Calculated properties

amorphous InGaZnO4 of low density (5.53 g/cm³), O atom (bonded to 3 Ga; 2.79 Å from the defect) at an O vacancy holding one H (charge +1; as H on metal; the missing O was bonded to 1 In, 1 Ga and 1 Zn; nearest metals Zn at 1.9 Å, In at 2.1 Å, Ga at 2.7 Å, Zn at 3.4 Å and Zn at 3.4 Å) | r²SCAN (remark: not checked against measurements; a learned potential made the glass; includes a lasting rearrangement of the glass; without the cell's charged background, about 0.2 eV higher per unit of positive charge; with the core hole its sign may differ) | initial-state O 1s binding-energy shift (relative to its element's mean in the defect-free film) 0.40 eV | initial-state O 1s binding-energy shift (relative to the same atom without the defect) 0.00 eV
amorphous In-Ga-O with In:Ga = 1:2, O atom (bonded to 2 In and 2 Ga; 2.97 Å from the defect) at an O vacancy holding one H (charge +1; as H on metal; the missing O was bonded to 1 In and 3 Ga; nearest metals Ga at 2.1 Å, Ga at 2.1 Å, In at 2.2 Å, Ga at 2.4 Å and Ga at 3.2 Å) | r²SCAN (remark: not checked against measurements; a learned potential made the glass; without the cell's charged background, about 0.2 eV higher per unit of positive charge; with the core hole its sign may differ) | initial-state O 1s binding-energy shift (relative to its element's mean in the defect-free film) 0.43 eV | initial-state O 1s binding-energy shift (relative to the same atom without the defect) 0.21 eV
amorphous phase of In-Ga-Zn-O with 10:1:1 cation stoichiometry, O atom (bonded to 2 In, 1 Ga and 1 Zn; 3.99 Å from the defect) at interstitial H (charge -1; as a hydroxyl; nearest metals In at 2.6 Å, In at 2.7 Å, In at 2.7 Å, In at 2.8 Å and In at 2.9 Å) | r²SCAN (remark: not checked against measurements; a learned potential made the glass; it may ionize in a larger cell; metals trap two of the electrons, and in HSE06 such forms are almost never as stable as charge +1; without the cell's charged background, about 0.2 eV higher per unit of positive charge; with the core hole its sign may differ) | initial-state O 1s binding-energy shift (relative to its element's mean in the defect-free film) 0.14 eV | initial-state O 1s binding-energy shift (relative to the same atom without the defect) 0.01 eV
amorphous phase of In-Ga-Zn-O with 1:3:2 cation stoichiometry, O atom (bonded to 1 In, 2 Ga and 1 Zn; 2.45 Å from the defect) at an O vacancy holding one H (charge +1; as H on metal; the missing O was bonded to 3 Ga and 1 Zn; nearest metals Ga at 1.8 Å, Ga at 2.2 Å, Ga at 2.3 Å, Zn at 2.3 Å and Ga at 2.9 Å) | r²SCAN (remark: not checked against measurements; a learned potential made the glass; without the cell's charged background, about 0.2 eV higher per unit of positive charge; with the core hole its sign may differ) | initial-state O 1s binding-energy shift (relative to its element's mean in the defect-free film) 0.91 eV | initial-state O 1s binding-energy shift (relative to the same atom without the defect) 0.28 eV
amorphous In-Zn oxide (In:Zn = 1:1), O atom (bonded to 3 In; 2.67 Å from the defect) at an O vacancy (charge +2; the missing O was bonded to 4 In; nearest metals In at 2.1 Å, In at 2.3 Å, In at 2.6 Å, In at 2.7 Å and Zn at 3.0 Å) | r²SCAN (remark: not checked against measurements; a learned potential made the glass; includes a lasting rearrangement of the glass; without the cell's charged background, about 0.2 eV higher per unit of positive charge; with the core hole its sign may differ) | initial-state O 1s binding-energy shift (relative to its element's mean in the defect-free film) -0.28 eV | initial-state O 1s binding-energy shift (relative to the same atom without the defect) -0.03 eV
a-In$_2$O$_3$, O atom (bonded to 3 In; to 4 In without the defect; 3.60 Å from the defect) at interstitial H (charge -1; as H on metal; nearest metals In at 1.8 Å, In at 2.2 Å, In at 2.8 Å, In at 3.4 Å and In at 3.5 Å) | r²SCAN (remark: not checked against measurements; a learned potential made the glass; usually not the lowest form at this charge; without the cell's charged background, about 0.2 eV higher per unit of positive charge; with the core hole its sign may differ) | initial-state O 1s binding-energy shift (relative to its element's mean in the defect-free film) 0.04 eV | initial-state O 1s binding-energy shift (relative to the same atom without the defect) 0.17 eV
amorphous phase of In-Ga-Zn-O with 5:1:6 cation stoichiometry, O atom (bonded to 1 In and 3 Zn; 2.66 Å from the defect) at an O vacancy (charge 0; the missing O was bonded to 1 In and 3 Zn; nearest metals In at 1.5 Å, Zn at 1.5 Å, Zn at 2.4 Å, Zn at 2.9 Å and In at 3.5 Å) | r²SCAN (remark: not checked against measurements; a learned potential made the glass; it may ionize in a larger cell; with the core hole its sign may differ) | initial-state O 1s binding-energy shift (relative to its element's mean in the defect-free film) 0.36 eV | initial-state O 1s binding-energy shift (relative to the same atom without the defect) 0.42 eV
amorphous phase of In-Ga-Zn-O with 2:1:1 cation stoichiometry, O atom (neighbours In at 2.03 Å (which has 6 O), In at 2.06 Å (5 O), In at 2.16 Å (6 O)), defect-free, quenched sample 4 | r²SCAN (remark: not checked against measurements; a learned potential made the glass) | initial-state O 1s binding-energy shift (relative to its element's mean in the defect-free film) -0.43 eV
amorphous phase of In-Ga-Zn-O with 4:1:1 cation stoichiometry, O atom (bonded to 3 In; 3.01 Å from the defect) at an O vacancy holding two H (charge +2; as one H on metal and a hydroxyl; the missing O was bonded to 4 In; nearest metals In at 2.1 Å, In at 2.2 Å, In at 2.3 Å, In at 2.7 Å and In at 3.6 Å) | r²SCAN (remark: not checked against measurements; a learned potential made the glass; includes a lasting rearrangement of the glass; without the cell's charged background, about 0.2 eV higher per unit of positive charge; with the core hole its sign may differ) | initial-state O 1s binding-energy shift (relative to its element's mean in the defect-free film) 0.23 eV | initial-state O 1s binding-energy shift (relative to the same atom without the defect) 0.29 eV
amorphous phase of In-Ga-Zn-O with 3:1:2 cation stoichiometry, O atom (bonded to 3 In and 1 Zn; 3.65 Å from the defect) at an O vacancy (charge +2; the missing O was bonded to 3 In and 1 Zn; nearest metals In at 2.4 Å, In at 2.4 Å, In at 2.4 Å, Zn at 2.9 Å and In at 3.2 Å) | r²SCAN (remark: not checked against measurements; a learned potential made the glass; without the cell's charged background, about 0.2 eV higher per unit of positive charge; with the core hole its sign may differ) | initial-state O 1s binding-energy shift (relative to its element's mean in the defect-free film) -0.31 eV | initial-state O 1s binding-energy shift (relative to the same atom without the defect) -0.26 eV
amorphous phase of In-Ga-Zn-O with 2:3:1 cation stoichiometry, O atom (bonded to 2 In and 1 Ga; 3.86 Å from the defect) at an O vacancy (charge 0; the missing O was bonded to 2 In, 1 Ga and 1 Zn; nearest metals Ga at 1.6 Å, In at 1.7 Å, Zn at 2.1 Å, In at 2.5 Å and In at 3.5 Å) | r²SCAN (remark: not checked against measurements; a learned potential made the glass; with the core hole its sign may differ) | initial-state O 1s binding-energy shift (relative to its element's mean in the defect-free film) -0.10 eV | initial-state O 1s binding-energy shift (relative to the same atom without the defect) -0.13 eV
amorphous Ga-Zn-O with Ga:Zn = 1:2, O atom (bonded to 3 Ga; 3.83 Å from the defect) at interstitial H (charge -1; as a hydroxyl; nearest metals Zn at 2.4 Å, Ga at 2.4 Å, Zn at 2.4 Å, Zn at 2.7 Å and Zn at 2.7 Å) | r²SCAN (remark: not checked against measurements; a learned potential made the glass; metals trap two of the electrons, and in HSE06 such forms are almost never as stable as charge +1; without the cell's charged background, about 0.2 eV higher per unit of positive charge; with the core hole its sign may differ) | initial-state O 1s binding-energy shift (relative to its element's mean in the defect-free film) 0.22 eV | initial-state O 1s binding-energy shift (relative to the same atom without the defect) 0.24 eV
amorphous phase of In-Ga-Zn-O with 2:1:3 cation stoichiometry, O atom (bonded to 2 In and 1 Zn; 1.54 Å from the defect) at interstitial H (charge +1; as a hydroxyl; nearest metals Zn at 2.4 Å, Zn at 2.4 Å, In at 2.7 Å, In at 2.8 Å and In at 2.8 Å) | r²SCAN (remark: not checked against measurements; a learned potential made the glass; without the cell's charged background, about 0.2 eV higher per unit of positive charge; with the core hole its sign may differ) | initial-state O 1s binding-energy shift (relative to its element's mean in the defect-free film) -0.26 eV | initial-state O 1s binding-energy shift (relative to the same atom without the defect) -0.10 eV
amorphous In-Zn-O with In:Zn = 5:1, O atom (bonded to 3 In; 3.50 Å from the defect) at an O vacancy (charge +2; the missing O was bonded to 2 In and 1 Zn; nearest metals In at 1.9 Å, Zn at 2.0 Å, In at 2.2 Å, In at 3.0 Å and In at 3.2 Å) | r²SCAN (remark: not checked against measurements; a learned potential made the glass; the structure isn't a minimum in HSE06; without the cell's charged background, about 0.2 eV higher per unit of positive charge; with the core hole its sign may differ) | initial-state O 1s binding-energy shift (relative to its element's mean in the defect-free film) -0.08 eV | initial-state O 1s binding-energy shift (relative to the same atom without the defect) -0.02 eV
amorphous phase of In-Ga-Zn-O with 4:2:3 cation stoichiometry, O atom (bonded to 1 In, 1 Ga and 2 Zn; 3.77 Å from the defect) at interstitial H (charge +1; as a hydroxyl; nearest metals Zn at 2.3 Å, Zn at 2.4 Å, Zn at 2.4 Å, In at 2.5 Å and Ga at 3.0 Å) | r²SCAN (remark: not checked against measurements; a learned potential made the glass; without the cell's charged background, about 0.2 eV higher per unit of positive charge; with the core hole its sign may differ) | initial-state O 1s binding-energy shift (relative to its element's mean in the defect-free film) 1.02 eV | initial-state O 1s binding-energy shift (relative to the same atom without the defect) 0.14 eV
amorphous In-Ga-O with In:Ga = 2:1, O atom (bonded to 4 In; 2.34 Å from the defect) at interstitial H (charge -1; as a hydroxyl; nearest metals Ga at 2.4 Å, In at 2.6 Å, In at 2.6 Å, Ga at 2.8 Å and In at 2.9 Å) | r²SCAN (remark: not checked against measurements; a learned potential made the glass; metals trap two of the electrons, and in HSE06 such forms are almost never as stable as charge +1; without the cell's charged background, about 0.2 eV higher per unit of positive charge; with the core hole its sign may differ) | initial-state O 1s binding-energy shift (relative to its element's mean in the defect-free film) 0.06 eV | initial-state O 1s binding-energy shift (relative to the same atom without the defect) 0.01 eV
amorphous In-Ga-Zn oxide (In:Ga:Zn = 1:1:4), O atom (neighbours Ga at 1.87 Å (which has 4 O), Zn at 2.02 Å (4 O), Zn at 2.08 Å (4 O), Zn at 2.31 Å (4 O); 2.75 Å from the defect) at an O vacancy holding one H (charge +1; as H on metal; the missing O was bonded to 2 Ga and 1 Zn; nearest metals Zn at 1.9 Å, Ga at 1.9 Å, Ga at 1.9 Å, Ga at 3.2 Å and Ga at 3.4 Å) | r²SCAN (remark: not checked against measurements; a learned potential made the glass; without the cell's charged background, about 0.2 eV higher per unit of positive charge; with the core hole its sign may differ) | initial-state O 1s binding-energy shift (relative to its element's mean in the defect-free film) 0.34 eV | initial-state O 1s binding-energy shift (relative to the same atom without the defect) 0.61 eV
amorphous In-Ga-Zn oxide (In:Ga:Zn = 1:1:2), O atom (bonded to 1 Ga and 2 Zn; to 1 In, 1 Ga and 2 Zn without the defect; 3.27 Å from the defect) at an O vacancy (charge +2; the missing O was bonded to 1 In, 1 Ga and 2 Zn; nearest metals Zn at 2.4 Å, In at 2.4 Å, Zn at 2.6 Å, Ga at 2.8 Å and Ga at 3.6 Å) | r²SCAN (remark: not checked against measurements; a learned potential made the glass; includes a lasting rearrangement of the glass; without the cell's charged background, about 0.2 eV higher per unit of positive charge; with the core hole its sign may differ) | initial-state O 1s binding-energy shift (relative to its element's mean in the defect-free film) 0.44 eV | initial-state O 1s binding-energy shift (relative to the same atom without the defect) 0.34 eV
amorphous In-Ga oxide (In:Ga = 1:1), O atom (bonded to 2 In and 1 Ga; to 3 In and 1 Ga without the defect; 2.44 Å from the defect) at an O vacancy (charge +2; the missing O was bonded to 4 In; nearest metals In at 2.1 Å, In at 2.2 Å, In at 2.5 Å, In at 2.7 Å and Ga at 3.7 Å) | r²SCAN (remark: not checked against measurements; a learned potential made the glass; without the cell's charged background, about 0.2 eV higher per unit of positive charge; with the core hole its sign may differ) | initial-state O 1s binding-energy shift (relative to its element's mean in the defect-free film) -0.09 eV | initial-state O 1s binding-energy shift (relative to the same atom without the defect) -0.07 eV
amorphous phase of In-Ga-Zn-O with 3:2:1 cation stoichiometry, O atom (bonded to 1 In, 1 Ga and 1 Zn; 2.65 Å from the defect) at an O vacancy holding two H (charge +2; as one H on metal and a hydroxyl; the missing O was bonded to 2 In and 1 Zn; nearest metals In at 1.9 Å, Zn at 2.3 Å, In at 2.6 Å, Ga at 2.9 Å and Ga at 3.3 Å) | r²SCAN (remark: not checked against measurements; a learned potential made the glass; without the cell's charged background, about 0.2 eV higher per unit of positive charge; with the core hole its sign may differ) | initial-state O 1s binding-energy shift (relative to its element's mean in the defect-free film) 0.23 eV | initial-state O 1s binding-energy shift (relative to the same atom without the defect) 0.88 eV
amorphous Ga-Zn-O with Ga:Zn = 2:1, O atom (bonded to 2 Ga and 1 Zn; 3.55 Å from the defect) at an O vacancy (charge +2; the missing O was bonded to 3 Ga; nearest metals Ga at 2.0 Å, Ga at 2.2 Å, Ga at 2.4 Å, Zn at 3.1 Å and Ga at 3.1 Å) | r²SCAN (remark: not checked against measurements; a learned potential made the glass; without the cell's charged background, about 0.2 eV higher per unit of positive charge; with the core hole its sign may differ) | initial-state O 1s binding-energy shift (relative to its element's mean in the defect-free film) 0.02 eV | initial-state O 1s binding-energy shift (relative to the same atom without the defect) -0.03 eV
amorphous In-Ga-Zn oxide (In:Ga:Zn = 3:1:1), O atom (bonded to 4 In; 3.08 Å from the defect) at an O vacancy holding one H (charge -1; as H on metal; the missing O was bonded to 3 In; nearest metals In at 1.8 Å, In at 2.0 Å, In at 2.5 Å, Zn at 2.6 Å and In at 3.6 Å) | r²SCAN (remark: not checked against measurements; a learned potential made the glass; metals trap two of the electrons, and in HSE06 such forms are almost never as stable as charge +1; without the cell's charged background, about 0.2 eV higher per unit of positive charge; with the core hole its sign may differ) | initial-state O 1s binding-energy shift (relative to its element's mean in the defect-free film) 0.12 eV | initial-state O 1s binding-energy shift (relative to the same atom without the defect) -0.12 eV
amorphous In-Ga-O with In:Ga = 3:1, O atom (bonded to 3 In and 1 Ga; 3.65 Å from the defect) at interstitial H (charge -1; as a hydroxyl; nearest metals In at 2.6 Å, Ga at 2.6 Å, In at 2.8 Å, In at 2.8 Å and In at 3.1 Å) | r²SCAN (remark: not checked against measurements; a learned potential made the glass; it may ionize in a larger cell; metals trap two of the electrons, and in HSE06 such forms are almost never as stable as charge +1; includes a lasting rearrangement of the glass; without the cell's charged background, about 0.2 eV higher per unit of positive charge; with the core hole its sign may differ) | initial-state O 1s binding-energy shift (relative to its element's mean in the defect-free film) 0.50 eV | initial-state O 1s binding-energy shift (relative to the same atom without the defect) 0.25 eV
amorphous In-Zn oxide (In:Zn = 1:3), O atom (neighbours Zn at 1.94 Å (which has 4 O), Zn at 1.94 Å (3 O), Zn at 1.99 Å (4 O), In at 2.13 Å (5 O); 3.09 Å from the defect) at an O vacancy holding one H (charge -1; as H on metal; the missing O was bonded to 1 In and 3 Zn; nearest metals Zn at 1.5 Å, Zn at 1.8 Å, In at 2.0 Å, Zn at 2.5 Å and Zn at 3.1 Å) | r²SCAN (remark: not checked against measurements; a learned potential made the glass; it may ionize in a larger cell; metals trap two of the electrons, and in HSE06 such forms are almost never as stable as charge +1; without the cell's charged background, about 0.2 eV higher per unit of positive charge; with the core hole its sign may differ) | initial-state O 1s binding-energy shift (relative to its element's mean in the defect-free film) 0.70 eV | initial-state O 1s binding-energy shift (relative to the same atom without the defect) 0.28 eV